compound & space group & theory & result \\
\hline
K5CoPoO2 & #123 & r2SCAN+rVV10 shifted to the HSE06 gap & real part of the refractive index at 589 nm with the electric field perpendicular to c 2.18; refractive index nc at 589 nm 1.91 \\
K3NpCl6 & #148 & r2SCAN+rVV10 shifted to the HSE06 gap & real part of the refractive index at 589 nm with the electric field perpendicular to c 1.58; refractive index nc at 589 nm 1.60 \\
CuN4H12I4 & #12 & r2SCAN+rVV10 shifted to the HSE06 gap & refractive index for 589 nm light polarised at an angle of 23° to the a-axis 1.83; refractive index at 589 nm for light polarized along b 1.87; refractive index at 589 nm at 45° to the c axis 3.79 \\
CaTmInCl6 & P-31c & r2SCAN+rVV10 shifted to the HSE06 gap & real part of the refractive index at 589 nm with the electric field perpendicular to c 1.84; refractive index nc at 589 nm 1.83 \\
YNbO4 & #13 & r2SCAN shifted to the HSE06 gap & refractive index at 589 nm at 11° to the c axis 2.09; refractive index at 589 nm for light polarized along b 2.12; refractive index for 589 nm light polarised at an angle of 17° to the a-axis 2.23 \\
Tl4TiSe4 & #14 & r2SCAN+rVV10 shifted to the HSE06 gap & n (λ = 589 nm, E nearly ⊥ ab) 3.17; refractive index for 589 nm light polarised at an angle of 8° to the a-axis 3.29; refractive index at 589 nm for light polarized along b 3.32 \\
K2PaF6 & #136 & r2SCAN shifted to the HSE06 gap & real part of the refractive index at 589 nm with the electric field perpendicular to c 1.41; refractive index nc at 589 nm 1.42 \\
Y2Ag3BiSe6 & C2/m & r2SCAN shifted to the HSE06 gap with spin–orbit coupling & refractive index for 589 nm light polarised at an angle of 32° to the a-axis 4.11; refractive index at 589 nm for light polarized along b 4.42; refractive index at 589 nm at 43° to the c axis 4.39 \\
CaAsO2Br & P21/m & r2SCAN shifted to the HSE06 gap & refractive index for 589 nm light polarised at an angle of 30° to the a-axis 1.90; refractive index at 589 nm at 16° to the c axis 1.98; refractive index at 589 nm for light polarized along b 2.05 \\
CdZnSeS & #160 & r2SCAN shifted to the HSE06 gap & real part of the refractive index at 589 nm with the electric field perpendicular to c 2.54; refractive index nc at 589 nm 2.69 \\
Ag2PdPt3S8 & P2/m & r2SCAN shifted to the HSE06 gap & refractive index for 589 nm light polarised at an angle of 5° to the a-axis 3.62; n (λ = 589 nm, E nearly ⊥ ab) 4.38; refractive index at 589 nm for light polarized along b 4.16 \\
Ba2MgS2Br2 & #139 & r2SCAN+rVV10 shifted to the HSE06 gap & real part of the refractive index at 589 nm with the electric field perpendicular to c 2.08; refractive index nc at 589 nm 2.10 \\
Cs3SrAg2(SCN)7 & I-42m & r2SCAN shifted to the HSE06 gap & real part of the refractive index at 589 nm with the electric field perpendicular to c 1.94; refractive index nc at 589 nm 1.79 \\
Sn3O4 & #135 & r2SCAN shifted to the HSE06 gap & real part of the refractive index at 589 nm with the electric field perpendicular to c 2.39; refractive index nc at 589 nm 2.42 \\
La2ZnCoO6 & R-3 & r2SCAN+U shifted to the HSE06 gap & real part of the refractive index at 589 nm with the electric field perpendicular to c 2.82; refractive index nc at 589 nm 2.77 \\
MgMn2(PO4)2F2 & #2 & r2SCAN+U shifted to the HSE06 gap & refractive index at 589 nm at 58° to the c axis 1.67; refractive index for 589 nm light polarised at an angle of 36° to the a-axis 1.82; refractive index for 589 nm light polarised at an angle of 36° to the b-axis 1.91 \\
Ho6WO12 & R-3 & r2SCAN shifted to the HSE06 gap & real part of the refractive index at 589 nm with the electric field perpendicular to c 2.08; refractive index nc at 589 nm 2.04 \\
KV3O7 & C2/m & r2SCAN+U shifted to the HSE06 gap & refractive index at 589 nm for light polarized along b 2.17; refractive index at 589 nm at 48° to the c axis 2.31; refractive index for 589 nm light polarised at an angle of 10° to the a-axis 2.73 \\
CsNaMg2As2 & P4mm & r2SCAN+rVV10 shifted to the HSE06 gap & real part of the refractive index at 589 nm with the electric field perpendicular to c 2.94; refractive index nc at 589 nm 3.23 \\
Bi3Mg2Nb3O14 & #166 & r2SCAN shifted to the HSE06 gap & real part of the refractive index at 589 nm with the electric field perpendicular to c 2.46; refractive index nc at 589 nm 2.64 \\
FeRe2O8 & #12 & r2SCAN+U+rVV10 shifted to the HSE06 gap & refractive index at 589 nm at 37° to the c axis 2.17; refractive index for 589 nm light polarised at an angle of 35° to the a-axis 2.25; refractive index at 589 nm for light polarized along b 2.42 \\
BaTb2PdO5 & #127 & r2SCAN shifted to the HSE06 gap & real part of the refractive index at 589 nm with the electric field perpendicular to c 2.17; refractive index nc at 589 nm 2.27 \\
CrSb2S4Br & #12 & r2SCAN+rVV10 shifted to the HSE06 gap & refractive index at 589 nm at 18° to the c axis 3.48; refractive index for 589 nm light polarised at an angle of 45° to the a-axis 3.75; refractive index at 589 nm for light polarized along b 4.16 \\
Y2MgNiO6 & #148 & r2SCAN+U shifted to the HSE06 gap & real part of the refractive index at 589 nm with the electric field perpendicular to c 2.47; refractive index nc at 589 nm 2.44 \\
Li4MnPdO6 & #5 & r2SCAN+U shifted to the HSE06 gap & index of refraction at 589 nm for light polarized perpendicular to the ab-plane 2.30; refractive index at 589 nm for light polarized along b 2.50; refractive index along the a axis at 589 nm 2.52 \\
C14H11NO4 & #15 & r2SCAN+rVV10 shifted to the HSE06 gap & refractive index at 589 nm at 56° to the c axis 1.58; refractive index at 589 nm for light polarized along b 2.03; refractive index for 589 nm light polarised at an angle of 34° to the a-axis 2.27 \\
Cs2RuI2F4 & #12 & r2SCAN+rVV10 shifted to the HSE06 gap & refractive index nc at 589 nm 1.67; refractive index at 589 nm for light polarized along b 1.69; refractive index at 589 nm normal to the bc plane 2.47 \\
TbCuB5O10 & #72 & r2SCAN shifted to the HSE06 gap & refractive index along the a axis at 589 nm 1.61; refractive index at 589 nm for light polarized along b 1.72; refractive index nc at 589 nm 1.71 \\
CsNaBi & P-1 & r2SCAN+rVV10 shifted to the HSE06 gap & refractive index for 589 nm light polarised at an angle of 8° to the a-axis 2.56; refractive index at 589 nm at 41° to the c axis 2.83; refractive index for 589 nm light polarised at an angle of 47° to the b-axis 3.45 \\
AuInSnS3 & #63 & r2SCAN shifted to the HSE06 gap & refractive index along the a axis at 589 nm 4.06; refractive index at 589 nm for light polarized along b 4.02; refractive index nc at 589 nm 3.90 \\
Na3Fe2(PO4)3 & #15 & r2SCAN+U shifted to the HSE06 gap & refractive index at 589 nm at 4° to the c axis 1.73; refractive index at 589 nm for light polarized along b 1.75; refractive index at 589 nm nearly normal to the bc plane 1.77 \\
C7H5Cl2O2Re & #11 & r2SCAN+rVV10 shifted to the HSE06 gap & refractive index for 589 nm light polarised at an angle of 15° to the a-axis 1.89; refractive index at 589 nm for light polarized along b 2.02; refractive index at 589 nm at 31° to the c axis 2.05 \\